Computed values

monoclinic ZrO2 (space group P21/c, no. 14), nearest-neighbor Ta_{Zr}–Y_{Zr} pair, charge +1, spin 1/2, about C1 symmetry, nucleus: Y with 7 O at 2.18 to 2.36 Å, part of the defect, 2.36 Å from the atom with the most spin; HSE06 hybrid DFT; Voronoi atomic spin population ρ -0.005 electrons; Ns↑ − Ns↓ in the atom's PAW sphere -0.001 electrons; p contribution to the site's PAW-sphere spin magnetisation -0.003 electrons; atomic d spin population ρd (PAW sphere) -0.007 electrons
6-atom Mg cluster on the clean buckled-dimer Ge(100)-p(2×2) surface, lowest-energy structure found, unreacted with the surface; rev-vdW-DF2 (remark: the same calculation in r2SCAN+rVV10 missed its lab check; an atom lies within the surface; a larger cell may hold a lower, longer shape; rests on an intact structure that is metastable against reacting with the surface; the flat form isn't level); binding energy per atom relative to isolated adatoms (positive = bound) 0.09 eV; formation energy per metal atom (reference: bulk metal) -0.23 eV; average energy per atom needed to remove all atoms of the cluster from the surface to vacuum as free atoms 1.60 eV; E_4 + E_2 − EN (adsorbed clusters, N the total number of atoms) 0.24 eV; E_3 + E_3 − EN (adsorbed clusters, N the total number of atoms) 0.30 eV
amorphous In-Ga-Zn-O (In:Ga:Zn = 3:2:1), O atom (bonded to 1 In and 2 Ga; 3.41 Å from the defect) at an O vacancy holding one H (charge +1; as H on metal; the missing O was bonded to 1 In, 1 Ga and 1 Zn; nearest metals Ga at 1.7 Å, In at 2.0 Å, Zn at 3.2 Å, Ga at 3.2 Å and In at 3.7 Å); HSE06 on r2SCAN geometries (remark: such values missed their lab check; a learned potential made the glass; includes a lasting rearrangement of the glass); ¹⁷O quadrupole coupling C_Q (eQV_zz/h) 4.25 MHz
a-InGaZnO4 (6.9 OH/nm²), Ta atom (in C8H19N2Ta; bonded to 2 N, and to 3 O of the surface) of the adsorbed product of the step O-H* + O-Ta(NtBu)(NEt2)2* → (O)2Ta(NtBu)(NEt2)* + HNEt2 (earlier: Ta(NtBu)(NEt2)3 binds at O-H and loses NEt2 as HNEt2), adsorbate coverage of 0.86 per nm²; r2SCAN+rVV10 (remark: one small patch, and a learned potential made the glass; the surface is metastable, as it has a lower form; the product may have lower forms); minimum bond distance r_min(Ta–N) 1.78 Å; longest Ta–N bond length 1.99 Å; length of the shortest bond from tantalum to surface oxygen 1.95 Å; maximum Ta–O bond distance to the substrate 2.50 Å; height relative to the topmost heavy atom of the surface before adsorption 1.1 Å
WH(O)F3···GeH3F product complex formed by gas-phase ligand exchange between WOF4 and GeH4, singlet spin state; r2SCAN-D4//ωB97X-D3(BJ) (remark: not checked against measurements); enthalpy relative to the separated reactants at 298 K 44.5 kJ mol⁻¹
product complex of the gas-phase ligand exchange Ni(CH2CHCH2)Cp + SiCl(CH3)3 → NiCpCl + Si(CH2CHCH2)(CH3)3, singlet spin state; ωB97X-D3(BJ); separation of the silicon and carbon atoms between which the reaction forms a bond 1.89 Å; Mayer bond order of the Si–C bond formed in the reaction 1.02
bare wurtzite ZnO(10-10), Si atom (in Cl3Si; bonded to 3 Cl, and to O of the surface) of the adsorbed product of the step Si2Cl6 → SiCl3* + SiCl3* (SiCl3 = trichlorosilyl), coverage 0.75 per nm²; r2SCAN+rVV10 (remark: the product may have lower forms); minimum bond distance r_min(Si–Cl) 2.02 Å; longest Si–Cl bond length 2.10 Å; adsorbate–surface Si–O bond length 1.59 Å; height relative to the topmost heavy atom of the surface before adsorption 1.8 Å
amorphous In-Ga-Zn oxide (In:Ga:Zn = 1:4:1), Zn atom (bonded to 4 O; 2.73 Å from the defect) at an O vacancy (charge 0; the missing O was bonded to 2 Ga; nearest metals Ga at 1.7 Å, Ga at 1.7 Å, Zn at 2.7 Å, Ga at 2.9 Å and Zn at 3.1 Å); HSE06 on r2SCAN geometries (remark: such values missed their lab check; a learned potential made the glass); electric quadrupole interaction constant C_Q(⁶⁷Zn) -22.0 MHz
O2 on Ru(10-15) with 1.2 chd nm⁻² preadsorbed, 1.69 nm² cell, chd: 1,3-cyclohexadiene; rev-vdW-DF2 (remark: an adsorbed state may be short-lived; it may split as it lands); q_Bader(ads) -0.86 e; change in surface work function after adsorption 0.18 eV; maximum harmonic vibrational wavenumber of the adsorbate 566 cm-1
aqueous conversion of [La(C3H2O4)2(H2O)7]⁻ (tricapped trigonal prismatic, singlet, ligand bound by 2 carboxyl O) to [La(C3H2O4)2(H2O)4]⁻ (dodecahedral, singlet, ligand bound by 4 carboxyl O), balanced by liquid water; ligand, in any protonation state: malonate; ωB97M-V/SMD//B3LYP-D4 with no outer waters (remark: not checked against measurements); standard Gibbs free energy change at 25 °C -16.1 kJ mol⁻¹
gas-phase proton-transfer reaction TaH3F2 + H2 → TaH4F + HF; CCSD(T)//ωB97X-D3(BJ) (remark: the same calculation in ωB97M-V missed its lab check on transition metals' reaction enthalpies); ΔH of reaction at 298 K 223.7 kJ mol⁻¹
O vacancy near the interface of SiO2 on Si-strained Si0.75Ge0.25(110), 0.1 Å into the Si0.75Ge0.25 from interface 1, total charge 0, reaction: Si-Si + H2O → Si-OH + H-Si; r2SCAN meta-GGA (remark: one path at one site in one model; an end point may not be fully relaxed; not checked against measurements); forward reaction barrier 1.53 eV; ETS − EFS 2.04 eV; energy of the final state relative to the initial state -0.51 eV